First-principles data

Within r²SCAN+rVV10, MoSe2 monolayer supported on Cd(10-10) is found to have a vacuum-level shift ΔE_vac upon sheet adsorption of 0.205 eV.